DFT results

## Br3 I1 Nb2 O2 (#1), +3% uniaxial strain along [010]
HISS results
calculated minimum direct band gap: 2.277 eV

## InScAl3N5 (R3m), -1.2% uniaxial strain along [0001]
HSE12 results
calculated minimum direct band gap: 3.256 eV
total energy per atom referenced to zero strain: 1.921 meV atom⁻¹
σ (uniaxial, tension positive): -4.222 GPa

## Ga3 In1 Se1 Te3 (#156), -0.75% biaxial strain in the (0001) plane
HLE17 results
calculated minimum direct band gap: 1.053 eV

## Br6 Cs1 Ge1 Sc1 (#149), +3% shear strain between [11-20] and [0001]
HISS+SOC results
calculated minimum direct band gap: 4.293 eV

## As2 S1 Se2 (#166), +1.5% biaxial strain in the (0001) plane
B1WC results
calculated minimum direct band gap: 0.886 eV

## Al2Ga2NAs3 (Cm)
PBE0 results
calculated minimum direct band gap: 0.929 eV

## Al1 As1 B3 P3 (#38), at 1.5 GPa
r2SCAN results
remark: doubtful: the gap is so narrow that the bands may be crossed or inverted
calculated minimum direct band gap: 0.412 eV

## Cl2 Cs1 In1 (#166)
PBEsol results
calculated minimum direct band gap: 2.986 eV

## Li2 S1 Te3 Tl2 (#5), +1% biaxial strain in the (001) plane
GW (G0W0 from r2SCAN) results
calculated minimum direct band gap: 1.518 eV

## Y3InS6 (R3)
WC results
calculated minimum direct band gap: 2.060 eV

## Cs1 I4 K2 Rb1 (#10)
MGGAC results
calculated minimum direct band gap: 5.414 eV

## Au2ZnSnSe3S (Cm)
evGW0@r2SCAN results
calculated minimum direct band gap: 0.513 eV

## Ag1 Ga1 Mg2 O4 (#121), +3.38% shear strain between [001] and [100]
LDA results
calculated minimum direct band gap: 1.340 eV

## rhombohedral Al4C3 (R-3m), -3% uniaxial strain along [1-100]
HSE06 results
calculated minimum direct band gap: 2.816 eV

## Al2 In1 N3 (#164), +1.6% uniaxial strain along [11-20], other dimensions held
HSE12 results
calculated minimum direct band gap: 4.420 eV

## HfZrSnS6 (P312)
r2SCAN results
calculated minimum direct band gap: 1.177 eV

## RbNa2TeF (P4/mmm)
DD-r2SCANH results
calculated minimum direct band gap: 3.299 eV

## Al4Te3SeAt4 (P1)
rVV10 results
calculated minimum direct band gap: 0.953 eV

## Au3 Rb1 Si1 (#160), +0.5% biaxial strain in the (11-20) plane
HSE06 results
calculated minimum direct band gap: 0.305 eV
total energy per atom referenced to zero strain: 0.332 meV atom⁻¹
half-trace of the in-plane stress tensor (compression negative): 0.447 GPa

## Hf3 Pt1 S3 Se5 (#156), -1% biaxial strain in the (0001) plane
HISS+SOC results
calculated minimum direct band gap: 1.759 eV

## Al1 Cd1 P1 S1 (#160)
r2SCAN+rVV10 results
calculated minimum direct band gap: 2.301 eV

## Al2 Ga2 N5 Sc1 (#160)
r2SCAN results
calculated minimum direct band gap: 3.004 eV

## Al1 As1 Ga1 In2 P3 (#8), +1% biaxial strain in the (010) plane
HSE06 results
calculated minimum direct band gap: 1.613 eV

## Al1 As5 Ga2 In2 (#119)
LDA results
remark: doubtful: the gap is so narrow that the bands may be crossed or inverted
calculated minimum direct band gap: 0.078 eV